Benchmark for Gd3CuGeS7 (P63)

Lattice constant c: calculated: PBE+U 5.848 Å | measured: 5.759 Å (hexagonal)
Lattice constant a: calculated: PBE+U 10.01 Å | measured: 9.95 Å (hexagonal); 9.943 Å (hexagonal)
Density: calculated: r²SCAN 5.53 g/cm³ | measured: 5.6055 g/cm³ (hexagonal, calculated from X-ray cell)